Task: estimate the DFT-LDA result for a two-dimensional structure of PtSSe (parallel-stacked bilayer, Se on top of Se) (remark: doubtful).
Answer: IP 5.63 eV

Task: estimate the SevenNet-l3i5 (machine-learned potential) result for Pb4TeSSe2 (P4mm) (1 + 1 superlattice).
Answer: maximum phonon frequency at Γ (simulation cell) 202.3 cm^-1

Task: estimate the GGA-PBEsol result for hexagonal NbPbS2 (#194).
Answer: mean atomic volume 21.3 Å³ per atom

Q: What does GGA-PBE give for tetragonal Ti2Pt2SiGe (#115) (SL with (m, n) = (2, 2))?
A: The hole effective mass mh* harmonically averaged over directions is 0.704 m0.

Task: estimate the PET-OMAD-S (machine-learned potential) result for InGaPAs (Pmm2) (1 + 1 superlattice).
Answer: bulk modulus B 64 GPa

Q: What does DFT-LDA give for In4Al2PNSb4 (P-4m2) (1 + 1 superlattice)?
A: The N(E) within ~0.4 eV of EF is 0.136 states/eV per atom.

Q: What does SevenNet-l3i5+D3(BJ) (machine-learned potential) give for a two-dimensional structure of Sb2SeTe2 (bilayer, 0° twist, Se atop Te)?
A: The interlayer binding energy Eb of the two sheets is 0.211 J/m².

Task: estimate the GGA-PBEsol result for zinc-blende SiGe (F-43m) (1 + 1 superlattice).
Answer: Voigt–Reuss–Hill shear modulus 57.47 GPa and VRH Young's modulus 139.4 GPa

Task: estimate the PBEsol+D3(BJ) result for MgSn2I6 (P-31m) (remark: doubtful: it includes the strain energy of another functional's geometry).
Answer: formation energy from the elements -1.08 eV per atom

Q: What does BLYP give for tetragonal Ti2CoCu (#129)?
A: The N(E) within ~0.4 eV of EF is 0.944 states/eV per atom, the electron spin polarization in an energy window around EF is -26.47 % and the maximum spin magnetic moment on a single atom is 1.325 μB.

Q: What does PET-OMat-S (machine-learned potential) give for trigonal CoNi2Cu (#156)?
A: The second-order elastic constant C44 is 57.40 GPa, the ν (Hill average) is 0.322, the aggregate compressional wave velocity VP is 5.651 km s⁻¹, the transverse elastic wave velocity in the polycrystal is 2.893 km s⁻¹ and the θD from elastic constants is 433.3 K.

Q: What does rev-vdW-DF2 give for a two-dimensional structure of VTe2?
A: The formation energy from the elements is -0.21 eV per atom.